compound, functional, remark, segregation energy from the same defect in bulk ZrN (negative if bound) [eV]
diffusion of the N vacancy along the Σ5 (210)[001] symmetric tilt grain boundary in rock-salt ZrN, RPBE, not checked against measurements, 0.25